Calculated properties

r²SCAN ΔSCF on r²SCAN+rVV10 geometries gives a Si atom (in SiH2; bonded to 2 H, and to O and Si of the surface) of reacted SiH2 (turned into H3OSi (with OH from the slab, on Si)) on (101)-oriented α-cristobalite SiO2 with a single-silanol surface concentration of 4.9 × 10¹⁴ cm⁻² (adsorbed at an areal density of 0.61/nm²) (remark: its lab check passed, but had no case like this; other products may be lower) a Si 2p3/2 binding energy (referenced to the vacuum level of the adsorbate-free surface, calibrated to one measured line) of 106.78 eV, a Si 2p3/2 binding energy shift relative to the substrate peak of -1.86 eV, a Si 2p3/2 CLS in the initial-state approximation, relative to the substrate peak of -1.47 eV and a core-hole screening contribution to the Si 2p3/2 BE shift relative to the substrate signal of -0.39 eV. r²SCAN + Boltzmann transport with a constant relaxation time gives tetragonal ScCu2Si2 in I4/mmm (DFT-r2SCAN optimised crystal structure) (remark: this method missed its lab check on Hall coefficients for a constant mean free path) an ordinary R_H at 295 K (H ∥ a, low-field limit, negative if electron-like) of 2.15 ×10⁻¹⁰ m³/C, a normal Hall coefficient at 295 K in a weak magnetic field parallel to c (negative for n-type conduction) of 0.563 ×10⁻¹⁰ m³/C and an ordinary Hall coefficient R_0 in the weak-field limit at 295 K, averaged over directions (negative for electron-like carriers) of 1.62 ×10⁻¹⁰ m³/C. harmonic transition-state theory on optB88-vdW//rev-vdW-DF2 predicts that the reaction Ni(acac)2* → Ni(CH3C(O)CC(CH3)O)(acac)* + H* on Al/Ni-terminated NiAl(110) precovered with 7.3 CH3 per nm² (1.64 nm² cell, acac: acetylacetonate) (remark: the same calculation in rev-vdW-DF2 missed its lab check on clean surfaces' barriers; may be too fast, as any rise to the separated fragments isn't counted) has a log10(k_f/s⁻¹) at 200 °C of -11.5, a log10(k_f/s⁻¹) at 300 °C of -7.6, a log10(k_f/s⁻¹) at 400 °C of -4.8 and a common logarithm of the reaction probability per surface collision from the gas phase at 300 °C, layer blocking not included of -16.7. r2SCAN predicts that Mg solute at the Σ7(321)[-111] STGB of fcc Cu (most open Cu substitutional site, solute coverage 1/0.96 nm⁻²) (remark: this method missed its lab check) has a solute binding energy relative to a substitutional site in bulk Cu, negative if bound of -0.65 eV. r²SCAN+rVV10 gives the reaction O-H* + HfCp2Me2 → O-Hf(C5H5)Me2* + CpH (HfCp2Me2 = bis(cyclopentadienyl)dimethylhafnium) at a full inhibitor layer of (dimethylamino)trimethylsilane (bound by SiMe3(NMe2) + H* → SiC3H9* + C2H7N; 2.5 per nm²) on amorphous HfO2 with 6.7×10¹⁴ OH/cm² (supercell area of 1.19 nm²) (remark: not checked against measurements; from a constrained structure, not a true saddle; one patch of a glass that a learned potential made) a ΔE‡ relative to the separated reactants of 1.72 eV, an activation barrier from the adsorbed state of 2.48 eV and a ΔE_TS, inhibited minus uninhibited surface, each at its best site of 1.75 eV. HSE06 on r²SCAN geometries predicts that an O atom (bonded to 4 In; 2.69 Å from the defect) at interstitial H (charge -1; as H on metal; nearest metals In at 1.8 Å, In at 2.7 Å, In at 2.7 Å, In at 3.1 Å and In at 3.1 Å) in amorphous InGaZnO_x (In/Ga/Zn molar ratio 10/1/1) (remark: such values missed their lab check; a learned potential made the glass; usually not the lowest form at this charge) has a nuclear quadrupole coupling constant C_Q of ¹⁷O of 2.09 MHz. detailed balance with unit sticking on optB88-vdW//rev-vdW-DF2 predicts that SiH4* on Si-terminated t-MoSi2(112) (remark: the same calculation in rev-vdW-DF2 missed its lab check on binding energies) has a base-10 logarithm of the desorption rate constant in s⁻¹ at 200 °C of 11.0, a base-10 logarithm of the desorption rate constant in s⁻¹ at 300 °C of 11.3 and a base-10 logarithm of the desorption rate constant in s⁻¹ at 400 °C of 11.5. r²SCAN + Boltzmann transport predicts that the rough (010) surface of MnP-type NiSi with 0.5 ML of self-adatoms on random lattice sites (average of 2 samples, 114 Å² surface supercell) (remark: this method missed its lab check on pure metals) has a surface diffuseness 1 − p (0 = fully specular) of 0.856, a Δρ·d per surface, thick-film limit, averaged over current directions of 18.57 μΩ cm nm, an excess resistivity × film thickness per surface, thick-film limit, for current flow along [100] of 14.92 μΩ cm nm and an excess resistivity × film thickness per surface, thick-film limit, for current flow along [001] of 22.21 μΩ cm nm. r²SCAN+rVV10 gives the 180° domain wall on (10-10) in wurtzite Ga0.815Sc0.185N (the zigzag inversion boundary IDB*, one random arrangement of 216 sites) a mean Ga bond length inside a domain of 1.953 Å, a mean Sc bond length inside a domain of 2.071 Å, a ⟨d(Ga)⟩ at the DW of 1.948 Å and a ⟨d(Sc)⟩ at the DW of 2.073 Å. transition-state theory on HSE06-D3(BJ)//r²SCAN+rVV10 predicts that (1-ethyl-1,4-cyclohexadiene)(ethylbenzene)ruthenium adsorbed on a full inhibitor layer of acetic acid (bound by AcOH + NH2* → C2H3O2* + NH3; 4.3 per nm²), less one molecule per cell, on a-Si3N4 slab terminated by NH2 (4.3 nm⁻²) and NH (4.3 nm⁻²) (supercell area of 1.16 nm²) (remark: not checked against measurements; crowded by its periodic images; one patch of a glass that a learned potential made; the slab has a lower form; with estimated vibrations) has an Arrhenius activation energy of molecular desorption at 250 °C of 0.89 eV, a decadic logarithm of the molecular desorption rate constant in s⁻¹ at 150 °C of 8.4, a decadic logarithm of the molecular desorption rate constant in s⁻¹ at 250 °C of 10.5 and a decadic logarithm of the molecular desorption rate constant in s⁻¹ at 350 °C of 11.8. ωB97M-V without VV10//ωB97X-D3(BJ) gives gaseous PtO3 (name: platinum trioxide) a μ of 0.00 D. BEEF-vdW on rescaled rev-vdW-DF2 geometries gives C at a subsurface interstitial site of the Co/Si-terminated CoSi2(110) surface (C: 1.2 at./nm², strongest-binding site ≤ 2.15 Å deep) (remark: the same calculation in rev-vdW-DF2 missed its lab check on pure metals) an energy change on absorbing C from CH4(g) and releasing 2 H2(g) (negative if energetically favourable) of 2.90 eV and an energy relative to adsorbed C of 0.49 eV. r²SCAN-D4/SMD//B3LYP-D4 with 12 explicit outer waters gives [Ti(H3SiO4)(OH)(H2O)4]²⁺(aq) ⇌ [Ti(H3SiO4)(OH)2(H2O)3]⁺(aq) + H⁺(aq) (ligand, in any protonation state: silicate) (remark: the same calculation in ωB97M-V/SMD missed its lab check; the method's mean absolute error on like measurements is 2.6 log units) a pKa value at 25 °C of 0.7. r2SCAN predicts that an O atom (bonded to 4 Zn; 3.04 Å from the defect) at interstitial H (charge -1; as a hydroxyl; nearest metals In at 2.3 Å, Zn at 2.4 Å, Zn at 2.5 Å, Zn at 2.5 Å and Zn at 2.6 Å) in amorphous In-Zn mixed oxide with a molar In-to-Zn ratio of 1:5 (remark: not checked against measurements; a learned potential made the glass; metals trap two of the electrons, and in HSE06 such forms are almost never as stable as charge +1; without the cell's charged background, about 0.2 eV higher per unit of positive charge; with the core hole its sign may differ) has an initial-state O 1s core-level shift (CLS) from the mean O binding energy in the defect-free film of 0.22 eV and a ΔE_B(O 1s, initial state) with respect to the same site in the defect-free cell of -0.11 eV. ωB97M-V/SMD//B3LYP-D4 with 12 explicit outer waters plus a DLPNO-CCSD(T) correction found without them gives the aqueous equilibrium [Zn(H2O)6]²⁺ + CH3S⁻ ⇌ [Zn(CH3S)(H2O)4]⁺ + 2 H2O (ligand, in any protonation state: methanethiolate) (remark: the same calculation in ωB97M-V/SMD missed its lab check; the method's mean absolute error on like measurements is 2.3 log units; a structure keeps a stray imaginary mode) a log K for binding at 25 °C of 8.8. r²SCAN with semicore states predicts that a Ga atom (bonded to 4 O at 1.82 to 1.96 Å) in amorphous InGaZnO4 of low density (5.24 g/cm³) (defect-free, quenched sample 3) (remark: such values missed their lab check; a learned potential made the glass) has a ⁷¹Ga NMR quadrupolar coupling parameter C_Q of 24.8 MHz. r2SCAN gives an In atom (bonded to 5 O at 2.07 to 2.21 Å) in amorphous InGaZnO_x (In/Ga/Zn molar ratio 2/1/1) (quenched sample no. 2, free of defects) (remark: such values missed their lab check, which had only other elements; a learned potential made the glass) a nuclear quadrupole interaction constant C_Q(¹¹⁵In) of -203 MHz and a quadrupole asymmetry parameter η of 0.41. transition-state theory on HSE06-D3(BJ)//r²SCAN+rVV10 gives the reaction SiHCl3(g) + H* → SiHCl2* + HCl(g) (exchange with a surface group; the two bonds swap partners) at a surface Si atom on Si(111) with hydrogen termination (simulation cell of area 1.15 nm²) (remark: not checked against measurements) a lg(r/s⁻¹) per vacant site for reaction from the gas phase at 400 °C and 1 Torr of -11.7, a lg(r/s⁻¹) per vacant site for reaction from the gas phase at 600 °C and 1 Torr of -8.6, a lg(r/s⁻¹) per vacant site for reaction from the gas phase at 800 °C and 1 Torr of -6.6, a lg(r/s⁻¹) per vacant site for reaction from the gas phase at 1000 °C and 1 Torr of -5.1, a log10(k/s⁻¹) from the adsorbed state at 400 °C of -3.3 and a log10(k/s⁻¹) from the adsorbed state at 600 °C of 0.3. rev-vdW-DF2 predicts that the reaction Ru(C2H5)Cp(CO)2* → Ru(C2H4)Cp(CO)2* + H* on Ru(10-11) (remark: this method missed its lab check) has a forward activation barrier from the adsorbed reactant of 0.53 eV and a saddle-point energy with respect to the gaseous reactant of -2.84 eV. rev-vdW-DF2 gives gaseous RuC8H7O2, the monomer of Ru2(C5H4Me)2(CO)4 (from the crystal with space group P21/c, 2 formula units per primitive cell) a dipole moment μ of 4.30 D. rev-vdW-DF2 gives MoCpN(CO)2 adsorbed on Mo(110) a q_ads (Bader) of -2.79 e, a Δφ on adsorption at 1.75 nm² per adsorbate of -0.55 eV and a highest harmonic wavenumber of the adsorbate of 3161 cm^-1. ωB97M-V//PBE0-D3(BJ) predicts that the gas-phase reaction CF2CCHCCF → CFCCHCCF + F (remark: not checked against measurements) has a heat of reaction, ΔH, at 298 K of 460.9 kJ/mol. DLPNO-CCSD(T)/CBS//B3LYP-D4 plus ωB97M-V/SMD solvation with no outer waters predicts that the reaction [Sb(OH)3] + C3H4O4 ⇌ [Sb(C3H2O4)(OH)(H2O)] + H2O in aqueous solution (ligand, in any protonation state: malonate) (remark: not checked against measurements, and ωB97M-V/SMD's mean absolute error on binding constants is 8.1 log units) has a log K at 25 °C of -0.7. a collision-limit estimate on r²SCAN-D4//PBE0-D3(BJ) with Lindemann falloff predicts that the gas-phase reaction CH3CH2CH2N(CH3)CH3 → CH3N(CH2)CH3 + C2H5 (remark: not checked against measurements) has a lg(k_upper / s⁻¹) at 300 °C, 100 Pa of N2 of -6.3. RPBE ΔSCF on r²SCAN+rVV10 geometries predicts that a surface Ta atom (bonded to 5 N, and to O of the adsorbate; 0.6 Å below the adsorbate-free surface's top heavy atom) beside intact adsorbed iPrOH on TaN(100) (cubic, clean, distorted) (adsorbed at an areal density of 0.65/nm²) (remark: its lab check passed, but had no case like this; the thin slab distorts; the surface is metastable, as it has a lower form; the slab is probably too thin, so it may be 0.4 eV off) has a Ta 4f7/2 binding energy shift relative to the substrate peak of -0.11 eV. r2SCAN predicts that interstitial O in amorphous In-Ga-Zn-O with an In:Ga:Zn atomic ratio of 3:2:1 (where the defect of charge 0 is a peroxide species, first O coordinated to Ga at 1.86 Å and In at 2.18 Å, second to Ga at 2.16 Å and In at 2.17 Å, E_F at the bottom of the conduction band, with respect to 1/2 O2) (remark: a learned potential made the glass; not checked against measurements, and a related check on crystals missed; a single hole may be bound too weakly; one site in one model; includes a lasting rearrangement of the glass) has an E_f (q = -1) of 0.20 eV. ωB97X-D3(BJ) gives gaseous Ir(O2CH)2 (name: bis(formato)iridium) an Ir(center)–O(ligand) distance of 2.057 Å, a narrowest O–Ir–O angle of 63 degrees and a largest angle subtended at Ir by two O atoms of 180 degrees. HSE06 predicts that a complex of a P atom occupying a Si lattice site and a B atom occupying a C lattice site in 4H-SiC in P6_3mc (lowest formation energy configuration for each q) (remark: not checked against measurements) has a formation energy change ΔE_form of the defect in charge state 0 for a -1.5% hydrostatic change in cell volume of 51 meV, a formation energy change ΔE_form of the defect in charge state 0 for a +1.5% hydrostatic change in cell volume of -51 meV, a change in defect formation energy at -2% biaxial strain in the (001) plane for charge state 0 of 114 meV, a change in defect formation energy at +2% biaxial strain in the (001) plane for charge state 0 of -120 meV, a change in defect formation energy at -1% strain under uniaxial stress along [100] for charge state 0, most favorable orientation of 23 meV and a change in defect formation energy at +1% strain under uniaxial stress along [100] for charge state 0, most favorable orientation of -23 meV. LAK on r²SCAN geometries gives an In atom (bonded to 5 O at 2.05 to 2.28 Å) in amorphous-phase In2O3 (quenched sample no. 2, free of defects) (remark: such values missed their lab check, which had only other elements; a learned potential made the glass) a nuclear quadrupole interaction constant C_Q(¹¹⁵In) of -144 MHz. RPBE predicts that O diffusion in the Σ9 symmetric tilt grain boundary of fcc Rh with (114) boundary plane and [1-10] tilt axis (remark: the same calculation in r2SCAN missed its lab check) has an E_segr vs the solute in its ground-state site in bulk Rh (<0 = bound) of -1.13 eV. rev-vdW-DF2//r²SCAN+rVV10 gives the reaction Ru(tmm)(CO)3 → Ru(tmm)(CO)2* + CO (Ru(tmm)(CO)3 = tricarbonyl(trimethylenemethane)ruthenium) at a full inhibitor layer of (dimethylamino)trimethylsilane (bound by SiMe3(NMe2) + H* → SiC3H9* + C2H7N; 3.9 per nm²), less one molecule per cell, on amorphous Ta2O5 with 4.7×10¹⁴ OH/cm² (supercell area of 1.27 nm²) (remark: not checked against measurements; one patch of a glass that a learned potential made; the slab has a lower form) a ΔE‡ relative to the separated reactants of 1.74 eV, an activation barrier from the adsorbed state of 2.21 eV, a ΔE_TS, inhibited minus uninhibited surface, each at its best site of 0.86 eV, a reaction energy to the adsorbed products, relative to the separated reactants of 1.53 eV and a ΔE_r for non-interacting reactants going to non-interacting products of 1.54 eV. ωB97M-V/C-PCM//B3LYP-D4 with no outer waters and a literature proton hydration energy gives the conversion of [SbCl(OH)3]⁻ to [SbCl2(OH)2]⁻ in water that consumes one Cl⁻ and one H⁺ and releases one H2O (remark: not checked against measurements, and ωB97M-V/SMD's mean absolute error on binding constants is 8.1 log units) a log K at 25 °C of 4.9.